compound & symmetry & system & method & result \\
\hline
SnZnNa$_{2}$O$_{4}$ & P2/m, monoclinic & - & r2SCAN+rVV10 & bulk modulus 115 GPa \\
X2-Sc$_{2}$SiO$_{5}$ & C2/c, monoclinic & - & r²SCAN & magnetic moment 0.00 μB/atom \\
BiLuTe$_{3}$ & R3m, rhombohedral & temperature: 300 & HSE06+D3 & lattice thermal conductivity along c at 300 K by the Boltzmann equation in HSE06 1.76 W/(m K) \\
Co$_{15}$Fe$_{2}$La$_{2}$(10-11) surface & R-3m, rhombohedral & - & r²SCAN & work function 3.32 eV \\